Simulation summary

| Crystal | Symmetry | Theory | Maximum spin magnetic moment on a single atom [Bohr magnetons] |
|---|---|---|---|
| K3Co2O4 | Cmcm | PBE+U | 1.710 |
| EuHfSSe2 | Pnma | PBE+U | 6.720 |